DFT results

Q: What does EAM (force field) give for FePd2PtNi4 [Pmmm]?
A: The Voigt–Reuss–Hill shear modulus is 53.82 GPa, the Hill Young's modulus EH is 146.2 GPa, the Poisson's ratio νH in the Hill approximation is 0.358, the longitudinal sound speed in the polycrystalline material is 4.568 km/s, the aggregate shear-wave velocity VS is 2.148 km/s and the ΘD (elastic) is 310.7 K.

Q: What does SevenNet-l3i5 (machine-learned potential) give for AsMg2O6Y [R3, no. 146]?
A: The Voigt–Reuss–Hill shear modulus is 74.55 GPa, the Hill Young's modulus EH is 192.0 GPa, the C11 is 264.6 GPa, the C12 is 117.2 GPa, the C13 is 89.39 GPa and the C33 is 241.0 GPa.

Task: estimate the EAM (force field) result for AgCu3 [Pmmn, no. 59].
Answer: Voigt–Reuss–Hill shear modulus 29.77 GPa, Hill Young's modulus EH 82.02 GPa, Poisson's ratio νH in the Hill approximation 0.378, longitudinal sound speed in the polycrystalline material 4.072 km/s, aggregate shear-wave velocity VS 1.806 km/s and ΘD (elastic) 254.4 K

Q: What does DFT-PBEsol give for Fr3HI2 [P-3m1, no. 164]?
A: The Voigt–Reuss–Hill shear modulus is 4.15 GPa, the Hill Young's modulus EH is 10.72 GPa, the C11 is 12.00 GPa, the C12 is 5.63 GPa and the C13 is 7.17 GPa.

Task: estimate the SevenNet-l3i5 (machine-learned potential) result for InRe5 [Cmmm, no. 65].
Answer: Voigt–Reuss–Hill shear modulus 54.90 GPa, Hill Young's modulus EH 154.1 GPa, Poisson's ratio νH in the Hill approximation 0.403, longitudinal sound speed in the polycrystalline material 4.323 km/s, aggregate shear-wave velocity VS 1.741 km/s and ΘD (elastic) 233.1 K

Q: What does PET-OMat-S (machine-learned potential) give for NiPt8 [I4/mmm, no. 139]?
A: The Voigt–Reuss–Hill shear modulus is 53.53 GPa, the Hill Young's modulus EH is 148.9 GPa, the C11 is 313.3 GPa, the C12 is 164.1 GPa, the C13 is 206.0 GPa and the C33 is 267.5 GPa.

Q: What does DFT-PBEsol give for FePS [P2_1/c, no. 14]?
A: The Voigt–Reuss–Hill shear modulus is 152.3 GPa, the Hill Young's modulus EH is 358.5 GPa, the Poisson's ratio νH in the Hill approximation is 0.177, the longitudinal sound speed in the polycrystalline material is 8.637 km/s and the aggregate shear-wave velocity VS is 5.410 km/s.

Task: estimate the SevenNet-0 (machine-learned potential) result for Ir3Ni4 [Imm2, no. 44].
Answer: Voigt–Reuss–Hill shear modulus 65.16 GPa, Hill Young's modulus EH 180.6 GPa, Poisson's ratio νH in the Hill approximation 0.386, longitudinal sound speed in the polycrystalline material 4.796 km/s, aggregate shear-wave velocity VS 2.068 km/s and ΘD (elastic) 298.7 K

Task: estimate the PBEsol+D3 result for Ag2BrI [P4/mmm, no. 123] (using the Na2BrI cell parameters).
Answer: Voigt–Reuss–Hill shear modulus 6.93 GPa, Hill Young's modulus EH 18.77 GPa, C11 33.28 GPa, C12 15.69 GPa and C13 16.74 GPa

Task: estimate the PET-MAD-S 1.6 (machine-learned potential) result for BaF6Si [R-3, no. 148].
Answer: Voigt–Reuss–Hill shear modulus 16.75 GPa, Hill Young's modulus EH 41.84 GPa, C11 60.14 GPa, C12 15.49 GPa, C13 7.63 GPa and C33 68.11 GPa

Q: What does DFT (LDA) give for Cd3Te5Zn2 [I-4m2, no. 119]?
A: The Voigt–Reuss–Hill shear modulus is 16.53 GPa, the Hill Young's modulus EH is 45.04 GPa, the C11 is 81.85 GPa, the C12 is 33.02 GPa and the C13 is 47.60 GPa.

Task: estimate the EAM (force field) result for Co3FeNi4 [Cm, no. 8].
Answer: Voigt–Reuss–Hill shear modulus 68.93 GPa, Hill Young's modulus EH 182.4 GPa, Poisson's ratio νH in the Hill approximation 0.323, longitudinal sound speed in the polycrystalline material 5.480 km/s, aggregate shear-wave velocity VS 2.803 km/s and ΘD (elastic) 419.6 K

Task: estimate the PET-MAD-S 1.6+D3(BJ) (machine-learned potential) result for Al4AsBiPSb [Pm, no. 6].
Answer: Voigt–Reuss–Hill shear modulus 32.39 GPa, Hill Young's modulus EH 82.38 GPa, Poisson's ratio νH in the Hill approximation 0.272, longitudinal sound speed in the polycrystalline material 4.837 km/s, aggregate shear-wave velocity VS 2.707 km/s and ΘD (elastic) 304.5 K

Q: What does PET-OMat-S (machine-learned potential) give for NiPd3 [Cmmm, no. 65] (using the PtPd3 cell parameters)?
A: The Voigt–Reuss–Hill shear modulus is 41.02 GPa, the Hill Young's modulus EH is 110.4 GPa, the Poisson's ratio νH in the Hill approximation is 0.346, the longitudinal sound speed in the polycrystalline material is 4.121 km/s, the aggregate shear-wave velocity VS is 2.001 km/s and the ΘD (elastic) is 269.6 K.

Task: estimate the DFT-PBEsol result for BiO4Sc [Cmmm, no. 65].
Answer: Voigt–Reuss–Hill shear modulus 72.07 GPa, Hill Young's modulus EH 187.8 GPa, median optical transition energy E_med 5.666 eV, Poisson's ratio νH in the Hill approximation 0.303, longitudinal sound speed in the polycrystalline material 6.114 km/s and aggregate shear-wave velocity VS 3.252 km/s

Q: What does PET-OMat-S (machine-learned potential) give for Au2CdGeS3Se [Cm, no. 8] (remark: doubtful: the cell is unstable against strain in DFT)?
A: The Voigt–Reuss–Hill shear modulus is 9.99 GPa, the Hill Young's modulus EH is 26.14 GPa, the Poisson's ratio νH in the Hill approximation is 0.309, the longitudinal sound speed in the polycrystalline material is 2.398 km/s, the aggregate shear-wave velocity VS is 1.262 km/s and the ΘD (elastic) is 143.7 K.